ordered Sr0.25Ca0.75O [Pm-3m]; DD-r2SCANH with spin-orbit coupling; computed band-gap energy 6.38 eV
rutile TiO2 [P42/mnm]; HSE06 hybrid DFT; computed band-gap energy 3.44 eV [expt.: band gap = 3.0 eV (rutile)]